Task: estimate the r²SCAN result for YAuSnS3 (space group Pnma).
Answer: Au–S nearest-neighbor distance 2.31 Å, Sn–S nearest-neighbor distance 2.67 Å and Y–S nearest-neighbor distance 2.70 Å

Q: What does r²SCAN give for Al2 Ba3 Sn3 (space group Cmcm)?
A: The Al–Sn nearest-neighbor distance is 2.81 Å, the Ba–Sn nearest-neighbor distance is 3.36 Å and the Ba–Al nearest-neighbor distance is 3.56 Å.

Q: What does r2SCAN+U give for Ca2 Hf1 O6 W1 (space group P2_1/c)?
A: The W–O nearest-neighbor distance is 2.02 Å, the Hf–O nearest-neighbor distance is 2.05 Å and the Ca–O nearest-neighbor distance is 2.34 Å.

Task: estimate the r²SCAN result for Am1 Li5 O5 (space group C2/m).
Answer: Li–O nearest-neighbor distance 1.93 Å and Am–O nearest-neighbor distance 2.07 Å

Task: estimate the r²SCAN result for Fe1 Pt3 Zn1 (space group C2/c).
Answer: Fe–Pt nearest-neighbor distance 2.59 Å and Pt–Zn nearest-neighbor distance 2.62 Å

Task: estimate the r²SCAN result for Rb3Sr2TaO6 (space group C2/m).
Answer: Ta–O nearest-neighbor distance 2.03 Å, Sr–O nearest-neighbor distance 2.52 Å and Rb–O nearest-neighbor distance 2.79 Å

Task: estimate the r²SCAN result for Al4 Co2 Hf1 Sc1 (space group Amm2).
Answer: Co–Al nearest-neighbor distance 2.41 Å, Hf–Co nearest-neighbor distance 2.58 Å and Sc–Co nearest-neighbor distance 2.58 Å

Task: estimate the r2SCAN+rVV10 result for Pa1 Se6 Tl2 Zr2 (space group C2/m).
Answer: Zr–Se nearest-neighbor distance 2.74 Å, Pa–Se nearest-neighbor distance 2.83 Å and Tl–Se nearest-neighbor distance 3.23 Å

Task: estimate the r²SCAN result for CrNi14Cu (space group P4/mmm).
Answer: distance between nearest nickel atoms 2.45 Å, Cr–Ni nearest-neighbor distance 2.47 Å and Ni–Cu nearest-neighbor distance 2.47 Å

Q: What does r2SCAN+rVV10 give for Cl1 H1 I2 Rb4 (space group P2/m)?
A: The Rb–H nearest-neighbor distance is 3.19 Å, the Rb–Cl nearest-neighbor distance is 3.28 Å and the Rb–I nearest-neighbor distance is 3.56 Å.

Q: What does r2SCAN+rVV10 give for Ba1 Br5 Hg1 Rb1 (space group C2/c)?
A: The Hg–Br nearest-neighbor distance is 2.63 Å, the Ba–Br nearest-neighbor distance is 3.07 Å and the Rb–Br nearest-neighbor distance is 3.30 Å.

Task: estimate the r²SCAN result for Ir1 Mg1 Sc2 (space group P4/mmm).
Answer: Sc–Ir nearest-neighbor distance 2.79 Å and Sc–Mg nearest-neighbor distance 3.16 Å

Q: What does r²SCAN give for In2 Ir1 Pt1 (space group P4/mmm)?
A: The Ir–In nearest-neighbor distance is 2.80 Å and the Pt–In nearest-neighbor distance is 2.88 Å.

Q: What does r²SCAN give for Ag1 Co1 S2 (space group R3m)?
A: The Co–S nearest-neighbor distance is 2.25 Å and the Ag–S nearest-neighbor distance is 2.42 Å.

Task: estimate the r²SCAN result for Mo2Co3Rh3 (space group Amm2).
Answer: Mo–Co nearest-neighbor distance 2.57 Å and Mo–Rh nearest-neighbor distance 2.58 Å

Q: What does r²SCAN give for As2 Ni1 Sc2 (space group P6_3mc)?
A: The Ni–As nearest-neighbor distance is 2.38 Å, the Sc–Ni nearest-neighbor distance is 2.63 Å and the Sc–As nearest-neighbor distance is 2.68 Å.

Q: What does r2SCAN+U give for KAgPuCl5 (space group C2/c)?
A: The Ag–Cl nearest-neighbor distance is 2.56 Å, the Pu–Cl nearest-neighbor distance is 2.71 Å and the K–Cl nearest-neighbor distance is 3.12 Å.

Q: What does r2SCAN+rVV10 give for C4H6N6O6 (space group P-1)?
A: The H–O nearest-neighbor distance is 0.97 Å, the H–N nearest-neighbor distance is 1.05 Å, the O–N nearest-neighbor distance is 1.22 Å and the C–N nearest-neighbor distance is 1.33 Å.

Q: What does r²SCAN give for Al4 Cr1 Ni15 (space group P4/mmm)?
A: The Cr–Ni nearest-neighbor distance is 2.48 Å, the Ni–Al nearest-neighbor distance is 2.48 Å and the distance between nearest nickel atoms is 2.48 Å.

Q: What does r²SCAN give for MgRh4Zn2Al (space group P4/mmm)?
A: The Rh–Al nearest-neighbor distance is 2.57 Å, the Rh–Zn nearest-neighbor distance is 2.57 Å and the Mg–Rh nearest-neighbor distance is 2.63 Å.

Q: What does r²SCAN give for F6 Pt1 Sc1 (space group P-1)?
A: The Sc–F nearest-neighbor distance is 1.96 Å and the Pt–F nearest-neighbor distance is 1.98 Å.

Q: What does r2SCAN+U give for F6 Hf1 Mn1 (space group Fm-3m)?
A: The Hf–F nearest-neighbor distance is 2.00 Å and the Mn–F nearest-neighbor distance is 2.11 Å.

Task: estimate the r²SCAN result for Y4CuSe2S (space group P2/m).
Answer: Y–Cu nearest-neighbor distance 2.77 Å, Y–S nearest-neighbor distance 2.79 Å and Y–Se nearest-neighbor distance 2.90 Å

Task: estimate the r²SCAN result for Al1 In1 La4 (space group C2/m).
Answer: distance between nearest lanthanum atoms 3.24 Å, La–Al nearest-neighbor distance 3.33 Å and La–In nearest-neighbor distance 3.42 Å

Q: What does r2SCAN+rVV10 give for C6H6LiNO4 (space group P21/c)?
A: The O–H nearest-neighbor distance is 0.98 Å, the C–H nearest-neighbor distance is 1.08 Å, the C–O nearest-neighbor distance is 1.25 Å, the O–N nearest-neighbor distance is 1.31 Å, the distance between nearest carbon atoms is 1.37 Å and the Li–O nearest-neighbor distance is 1.88 Å.

Q: What does r2SCAN+U give for Ba4 K1 O12 U3 (space group Im-3m)?
A: The U–O nearest-neighbor distance is 1.99 Å, the K–O nearest-neighbor distance is 2.46 Å and the Ba–O nearest-neighbor distance is 3.15 Å.

Q: What does r²SCAN give for Fe2 Pt3 Rh3 (space group Pmmm)?
A: The Fe–Rh nearest-neighbor distance is 2.68 Å, the Rh–Pt nearest-neighbor distance is 2.69 Å and the distance between nearest platinum atoms is 2.71 Å.

Task: estimate the r2SCAN+rVV10 result for Ag1 In3 Te4 (space group P-4m2).
Answer: Ag–Te nearest-neighbor distance 2.76 Å and In–Te nearest-neighbor distance 2.81 Å

Task: estimate the r2SCAN+rVV10 result for LiSr2InBr6 (space group R3).
Answer: Li–Br nearest-neighbor distance 2.75 Å, Sr–Br nearest-neighbor distance 3.01 Å and In–Br nearest-neighbor distance 3.11 Å

Task: estimate the r²SCAN result for Ag1 Ca4 In3 (space group P4/mmm).
Answer: Ca–Ag nearest-neighbor distance 3.23 Å and Ca–In nearest-neighbor distance 3.30 Å

Q: What does r²SCAN give for Ga2 Ni1 Ti6 (space group P-62m)?
A: The Ti–Ni nearest-neighbor distance is 2.43 Å and the Ti–Ga nearest-neighbor distance is 2.73 Å.

Task: estimate the r2SCAN+rVV10 result for C30H24N6 (space group P-1).
Answer: C–H nearest-neighbor distance 1.08 Å, C–N nearest-neighbor distance 1.16 Å and distance between nearest carbon atoms 1.21 Å